product complex of the gas-phase protolysis Ru(EtCp)(dmpd) + HI → Ru(EtCp)I + Hdmpd, singlet; Hdmpd: 2,4-dimethyl-1,3-pentadiene, dmpd: 2,4-dimethylpentadienyl; PW6B95-D3(BJ)//ωB97X-D3(BJ) (remark: not checked against measurements); enthalpy at 298 K with respect to the infinitely separated reactants -99.7 kJ mol⁻¹
the product complex of the gas-phase reaction Hf(N(CH3)2)4 + SiH3NHSiH3 → Hf(N(SiH3)2)(N(CH3)2)3 + HN(CH3)2, singlet; second reactant: a molecular model of an imide bridge; surface modeled: silicon nitride; PBE0-D3(BJ)//ωB97X-D3(BJ) (remark: not checked against measurements); enthalpy at 298 K with respect to the infinitely separated reactants -99.8 kJ mol⁻¹
pre-reaction complex for the gas-phase abstraction reaction BCl3 + SiCl3 → BCl2 + SiCl4, doublet; ωB97M-V//ωB97X-D3(BJ) (remark: not checked against measurements); enthalpy at 298 K with respect to the infinitely separated reactants -17.5 kJ mol⁻¹
pre-reaction complex for the gas-phase abstraction reaction Zn(C2H5)2 + CH3 → Zn(CH3CH)(C2H5) + CH4, doublet; PBE0-D3(BJ)//ωB97X-D3(BJ) (remark: not checked against measurements); enthalpy at 298 K with respect to the infinitely separated reactants -14.4 kJ mol⁻¹
product complex of the gas-phase protolysis Co(acac)2 + HCl → Co(acac)Cl + Hacac, quartet; Hacac: acetylacetone (enol), acac: acetylacetonate; PBE0-D3(BJ)//ωB97X-D3(BJ) (remark: not checked against measurements); enthalpy at 298 K with respect to the infinitely separated reactants -57.3 kJ mol⁻¹
reactant-side complex in the gas-phase protolytic ligand exchange NbCl5 + CH3CH(CH3)OH → Nb(CH3CH(CH3)O)Cl4 + HCl, singlet; PBE0-D3(BJ)//ωB97X-D3(BJ) (remark: not checked against measurements); enthalpy at 298 K with respect to the infinitely separated reactants -82.3 kJ mol⁻¹
the reactant complex of the gas-phase reaction MoO2Br2 + cyclo[OSiH2OSiH2OSiH2OSiH2] → MoO2(OSiH2OSiH2OSiH2OSiH2Br)Br, singlet; second reactant: a molecular model of a siloxane ring of four Si; surface modeled: silica; PW6B95-D3(BJ)//ωB97X-D3(BJ) (remark: not checked against measurements); enthalpy at 298 K with respect to the infinitely separated reactants -35.7 kJ mol⁻¹
an intermediate of the gas-phase oxidative addition Ru(CH2CHCHCH2)(CO)2 + H2 → RuH2(CH2CHCHCH2)(CO)2, singlet, with both the old and the new bonds; PW6B95-D3(BJ)//ωB97X-D3(BJ) (remark: not checked against measurements); enthalpy at 298 K with respect to the infinitely separated reactants -62.0 kJ mol⁻¹
complex between the products CH3OH and Si(OSiH3)3(OCH2CH3) of the gas-phase reaction of CH3CH2OH with Si(OCH3)(OSiH3)3, singlet; second reactant: a molecular model of a methoxy group; surface modeled: silica; ωB97M-V//ωB97X-D3(BJ) (remark: not checked against measurements); enthalpy at 298 K with respect to the infinitely separated reactants -34.7 kJ mol⁻¹
post-reaction complex of the ligand exchange Hf(CH3O)4 + Si2H6 → HfH(CH3O)3 + CH3OSiH2SiH3 in the gas phase, singlet; PW6B95-D3(BJ)//ωB97X-D3(BJ) (remark: not checked against measurements); enthalpy at 298 K with respect to the infinitely separated reactants 20.4 kJ mol⁻¹
pre-reaction complex for the gas-phase abstraction reaction RhH(CO)4 + OH → Rh(CO)4 + H2O, doublet; r²SCAN-D4//ωB97X-D3(BJ) (remark: not checked against measurements); enthalpy at 298 K with respect to the infinitely separated reactants -50.9 kJ mol⁻¹
complex formed by MoOF4 and B(OH)(OSiH3)2 before they react in the gas phase to yield Mo(OB(OSiH3)2)(OH)F4, singlet; second reactant: a molecular model of boron's hydroxyl; surface modeled: silica; PW6B95-D3(BJ)//ωB97X-D3(BJ) (remark: not checked against measurements); enthalpy at 298 K with respect to the infinitely separated reactants -57.8 kJ mol⁻¹
reactant complex of the gas-phase reaction Al(CH3CH(CH3)O)(CH3)2 + Si(OCH3)(OSiH3)3 → Al(CH3O)(CH3)2 + Si(OSiH3)3(OCH(CH3)2), singlet; second reactant: a molecular model of a methoxy group; surface modeled: silica; PW6B95-D3(BJ)//ωB97X-D3(BJ) (remark: not checked against measurements); enthalpy at 298 K with respect to the infinitely separated reactants -108.1 kJ mol⁻¹
post-reaction complex of the ligand exchange SnCl2 + Zn(C2H5)2 → Sn(C2H5)Cl + Zn(C2H5)Cl in the gas phase, singlet; r²SCAN-D4//ωB97X-D3(BJ) (remark: not checked against measurements); enthalpy at 298 K with respect to the infinitely separated reactants -113.9 kJ mol⁻¹
intermediate of the gas-phase ligand exchange Ni(tmeda)Cl2 + AlH(CH3)2 → NiH(tmeda)Cl + Al(CH3)2Cl, triplet, with both the old and the new bonds; tmeda: tetramethylethylenediamine; r²SCAN-D4//ωB97X-D3(BJ) (remark: not checked against measurements); enthalpy at 298 K with respect to the infinitely separated reactants -143.3 kJ mol⁻¹
post-reaction complex of the ligand exchange TaBr5 + Al(CH3)2Cl → TaBr4Cl + Al(CH3)2Br in the gas phase, singlet; PBE0-D3(BJ)//ωB97X-D3(BJ) (remark: not checked against measurements); enthalpy at 298 K with respect to the infinitely separated reactants -95.1 kJ mol⁻¹
the reactant complex of the gas-phase reaction HfCpCl3 + SiH3OSiOSiH3 → Hf(SiCl(OSiH3)2)CpCl2, singlet; second reactant: a molecular model of a twofold Si, which is a silylene; surface modeled: silica; r²SCAN-D4//ωB97X-D3(BJ) (remark: not checked against measurements); enthalpy at 298 K with respect to the infinitely separated reactants -48.0 kJ mol⁻¹
the reactant complex of the gas-phase abstraction InCl3 + SiH3 → InCl2 + SiH3Cl, doublet; r²SCAN-D4//ωB97X-D3(BJ) (remark: not checked against measurements); enthalpy at 298 K with respect to the infinitely separated reactants -52.2 kJ mol⁻¹
post-reaction complex of the ligand exchange AlF3 + SiCl4 → AlClF2 + SiCl3F in the gas phase, singlet; PW6B95-D3(BJ)//ωB97X-D3(BJ) (remark: not checked against measurements); enthalpy at 298 K with respect to the infinitely separated reactants -80.2 kJ mol⁻¹
reactant complex of the gas-phase ligand exchange Cu(acac)2 + BH3 → CuH(acac) + BH2OC(CH3)(CHC(CH3)(O)), doublet; acac: acetylacetonate; PBE0-D3(BJ)//ωB97X-D3(BJ) (remark: not checked against measurements); enthalpy at 298 K with respect to the infinitely separated reactants -87.8 kJ mol⁻¹
pre-reaction complex for the gas-phase abstraction reaction RuF5 + SiCl3 → RuF4 + SiCl3F, quintet; PBE0-D3(BJ)//ωB97X-D3(BJ) (remark: not checked against measurements); enthalpy at 298 K with respect to the infinitely separated reactants -74.4 kJ mol⁻¹
product complex of the gas-phase abstraction NbH3Cp2 + OH → NbH2Cp2 + H2O, doublet; ωB97M-V//ωB97X-D3(BJ) (remark: not checked against measurements); enthalpy at 298 K with respect to the infinitely separated reactants -264.1 kJ mol⁻¹
the reactant complex of the gas-phase protolysis Ir(C2H4)2Cp + HCl → Ir(C2H4)2Cl + CpH, singlet; r²SCAN-D4//ωB97X-D3(BJ) (remark: not checked against measurements); enthalpy at 298 K with respect to the infinitely separated reactants -33.7 kJ mol⁻¹
reactant complex of the gas-phase reaction Al(CH3CH(CH3)O)(CH3)2 + SiH(NH2)3 → AlH(CH3CH(CH3)O)(CH3) + Si(CH3)(NH2)3, singlet; second reactant: a molecular model of a hydride on nitride; surface modeled: silicon nitride; PW6B95-D3(BJ)//ωB97X-D3(BJ) (remark: not checked against measurements); enthalpy at 298 K with respect to the infinitely separated reactants -108.2 kJ mol⁻¹
gas-phase adduct of RhH(CO)3 with NH3 preceding oxidative addition to form RhH2(NH2)(CO)3, singlet; ωB97M-V//ωB97X-D3(BJ) (remark: not checked against measurements); enthalpy at 298 K with respect to the infinitely separated reactants -38.3 kJ mol⁻¹
initial complex formed between RuCl4 and CH3OH in the gas phase before protolytic cleavage to Ru(CH3O)Cl3 and HCl, singlet; r²SCAN-D4//ωB97X-D3(BJ) (remark: not checked against measurements; a ground state's spin is unsure); enthalpy at 298 K with respect to the infinitely separated reactants -62.9 kJ mol⁻¹
an intermediate of the gas-phase ligand exchange Cu(iPr-amd) + BH3 → CuH + BH2N(C(CH3)(NCH(CH3)2))(CH(CH3)2), singlet, with both the old and the new bonds; iPr-amd: N,N'-diisopropylacetamidinate; r²SCAN-D4//ωB97X-D3(BJ) (remark: not checked against measurements); enthalpy at 298 K with respect to the infinitely separated reactants -272.7 kJ mol⁻¹
the product complex of the gas-phase ligand exchange Co(tmeda)Cl2 + AlH3 → CoH(tmeda)Cl + AlH2Cl, quartet; tmeda: tetramethylethylenediamine; PBE0-D3(BJ)//ωB97X-D3(BJ) (remark: not checked against measurements); enthalpy at 298 K with respect to the infinitely separated reactants -141.2 kJ mol⁻¹
the reactant complex of the gas-phase insertion AlH(CH3)2 + SiH2 → AlH(SiH2CH3)(CH3), singlet; PBE0-D3(BJ)//ωB97X-D3(BJ) (remark: not checked against measurements); enthalpy at 298 K with respect to the infinitely separated reactants -199.9 kJ mol⁻¹
reactant complex of the gas-phase addition Ta((CH3)3CN)(N(CH3)2)3 + N2H4 → Ta((CH3)3CNH)(N(CH3)2)3(NH2NH), singlet; r²SCAN-D4//ωB97X-D3(BJ) (remark: not checked against measurements); enthalpy at 298 K with respect to the infinitely separated reactants -42.2 kJ mol⁻¹
pre-reaction complex for the gas-phase abstraction reaction TaCl5 + CH3 → TaCl4 + CH3Cl, doublet; PBE0-D3(BJ)//ωB97X-D3(BJ) (remark: not checked against measurements; strong spin-orbit coupling is left out); enthalpy at 298 K with respect to the infinitely separated reactants -23.1 kJ mol⁻¹
product complex of the gas-phase protolysis Ti(N(CH3)2)4 + N2H4 → Ti(N(CH3)2)3(NH2NH) + HN(CH3)2, singlet; r²SCAN-D4//ωB97X-D3(BJ) (remark: not checked against measurements); enthalpy at 298 K with respect to the infinitely separated reactants -42.0 kJ mol⁻¹